{"compound": "Pt2ThGe2(112) surface", "space_group": "P4/nmm", "method": "r²SCAN", "surface energy [J/m²]": 1.1}